We ran DFT (r2SCAN) on MgNiAl3 (space group Pnma) and found that its σ_abs/V for a small spherical nanoparticle in water at λ = 400–700 nm is 12 μm²/μm³ and its σ_abs/V for a small spherical nanoparticle in water at λ = 700–1350 nm is 3.1 μm²/μm³.

When Cu2Au3Zn2 (space group No. 12) is calculated with DFT (r2SCAN), the σ_abs/V for a small spherical nanoparticle in water at λ = 400–700 nm is 25 μm²/μm³ and the σ_abs/V for a small spherical nanoparticle in water at λ = 700–1350 nm is 2.2 μm²/μm³.

We ran DFT (r2SCAN) on Zr5Sb3P (space group No. 193) and found that its σ_abs/V for a small spherical nanoparticle in water at λ = 400–700 nm is 16 μm²/μm³ and its σ_abs/V for a small spherical nanoparticle in water at λ = 700–1350 nm is 4.4 μm²/μm³.

When CrFeIr (space group No. 187) is calculated with DFT (r2SCAN), the σ_abs/V for a small spherical nanoparticle in water at λ = 400–700 nm is 7.5 μm²/μm³ and the σ_abs/V for a small spherical nanoparticle in water at λ = 700–1350 nm is 2.4 μm²/μm³.

When BaMg2Ga (space group P4/nmm) is calculated with DFT (r2SCAN), the σ_abs/V for a small spherical nanoparticle in water at λ = 400–700 nm is 21 μm²/μm³ and the σ_abs/V for a small spherical nanoparticle in water at λ = 700–1350 nm is 4.8 μm²/μm³.

We ran DFT (r2SCAN) on ordered Sr0.5Ca0.5Mg3 (space group No. 38) and found that its σ_abs/V for a small spherical nanoparticle in water at λ = 400–700 nm is 25 μm²/μm³ and its σ_abs/V for a small spherical nanoparticle in water at λ = 700–1350 nm is 2.6 μm²/μm³.

We ran DFT (r2SCAN) on Zr3C2N (space group C2/c) and found that its σ_abs/V for a small spherical nanoparticle in water at λ = 400–700 nm is 13 μm²/μm³ and its σ_abs/V for a small spherical nanoparticle in water at λ = 700–1350 nm is 16 μm²/μm³.

When Ta2W3Mo2 (space group No. 12) is calculated with DFT (r2SCAN), the σ_abs/V for a small spherical nanoparticle in water at λ = 400–700 nm is 11 μm²/μm³ and the σ_abs/V for a small spherical nanoparticle in water at λ = 700–1350 nm is 4.2 μm²/μm³.